First-principles data

At the hybrid DFT (HSE06) level, CuIn2PSe2 in No. 119 (at 2 GPa) shows a calculated E_gap of 0.9 eV.

According to r2SCAN+SOC, MgLaPt in No. 129 has a volume per atom of 24 Å³/atom.

At the PET-MAD-S 1.6 (machine-learned potential) level, Mg2Sc2Ag3 in No. 166 (remark: without LO-TO splitting) shows a highest phonon wavenumber at q = 0 (without LO–TO splitting) of 255 1/cm.

According to DFT (r2SCAN), Ti2PtPdGa2 in P-6m2 (at 4 GPa) (remark: without LO-TO splitting) has a highest phonon wavenumber at q = 0 (without LO–TO splitting) of 308 1/cm.

At the DFT (LDA) level, K2Cd2SnTe4 in No. 12 shows a volume per atom of 32 Å³/atom.

At the vdW-DF-cx level, RbSnInCl6 in No. 149 shows a volume per atom of 33 Å³/atom.

According to DFT (PBEsol), In2AlGa3Sb6 in No. 1 has a volume per atom of 31 Å³/atom.

According to hybrid DFT (HSE06), Ag8Al in I4/mmm (+1.5% biaxial strain in the (110) plane) has an electronic density of states near the Fermi level (within about 0.2 eV) of 0.241 states/eV per atom, a strain energy per atom of 2.267 meV/atom and a half-trace of the in-plane stress tensor (compression negative) of 1.217 GPa.